Calculated properties

1. CaFeSi2 (No. 11): r2SCAN meta-GGA Ca 3d PDOS at EF (states/eV/Ca atom) 0.25, Fe 3d PDOS at EF (states/eV/Fe atom) 0.80, Si 3p PDOS at EF (states/eV/Si atom) 0.20